Simulation summary

Task: estimate the PBEsol result for monoclinic MnFeB8 (P2/m).
Answer: net moment 0.0 μB per atom

Q: What does PBEsol give for tetragonal La2CrAlO6 (P4/mmm) (fixed Ac2CrAlO6 cell)?
A: The net moment is 0.3 μB per atom.

Q: What does BEEF-vdW give for rhombohedral CuGeF6 (R-3)?
A: The net moment is 0.1 μB per atom.

Q: What does HSE06 give for hexagonal Ba4Co2AuZn (P-6m2) (fixed Ba4Rh2AuZn cell)?
A: The net moment is 0.4 μB per atom.

Q: What does SOGGA give for Fe2Pd2Ni3 (C2/m) (-0.8% biaxial strain in the (001) plane)?
A: The net moment is 1.2 μB per atom.

Task: estimate the AM05 result for tetragonal Na3RhO4 (I4/mmm).
Answer: net moment 0.2 μB per atom

Q: What does PBEsol give for rhombohedral La2VNiO6 (R-3) (remark: not the ground state)?
A: The net moment is 0.2 μB per atom.

Q: What does LDA give for MnCo2PtNi4 (P4/mmm)?
A: The net moment is 0.9 μB per atom.

Task: estimate the PBEsol result for triclinic HfZr2CrC4 (P1) (Cm site ordering).
Answer: net moment 0.2 μB per atom

Task: estimate the r2SCAN result for tetragonal Mn3FeAl4 (P4/mmm) (uniaxially strained by -1.5% along [001]).
Answer: net moment 1.0 μB per atom

Q: What does PBEsol give for Co2PdGeSi2 (P4/mmm)?
A: The net moment is 0.2 μB per atom.

Task: estimate the r2SCAN result for CaCo3V4O12 (Im-3).
Answer: net moment 0.7 μB per atom

Q: What does PBEsol give for TaMnIr6 (P4/mmm) (spins parallel)?
A: The net moment is 0.3 μB per atom.

Q: What does HSE06 give for tetragonal Y2CoPt (P4/mmm) (fixed Y2CoNi cell)?
A: The net moment is 0.2 μB per atom.

Task: estimate the LDA result for Mo15Co (Pm-3m) (+1.5% uniaxial strain along [111]).
Answer: net moment 0.1 μB per atom

Task: estimate the BEEF-vdW result for orthorhombic MgLa2Co2 (Cmmm).
Answer: net moment 0.3 μB per atom